| crystal | space group | system | theory | D(E) averaged from about 0.2 eV below to about 0.2 eV above EF [states/eV per atom] |
|---|---|---|---|---|
| MoFe3Si2 | P4/mmm | +1.6% uniaxial deformation along [001] | LDA (VWN) | 0.631 |